First-principles data

PBEsol run on orthorhombic antiperovskite Ba3GeO(001) slab, 14.9 Å film finished: conduction band minimum below the vacuum level = 1.5 eV
r2SCAN run on In6Sn (R-3, No. 148), Cd-for-Sn substitution, 1 in 5 finished: near-Fermi-level density of states (DOS, window half-width ≈ 0.4 eV) = 0.493 states/eV per atom